Calculated properties

When V3Y2O9 (space group P21, monoclinic) is calculated with r2SCAN+U, the crystal density is 4.94 g/cm³ and the energy above the lowest-energy combination of other phases is 108 meV/atom.